Crystal  Symmetry  Method  Result
Mn3Pd5  Cmmm  DFT (r2SCAN)  computed E$_{g}$ 0.0 eV
intermetallic Y$_{3}$In(0001)  P6$_{3}$/mmc  DFT (r2SCAN)  work function φ 3.6 eV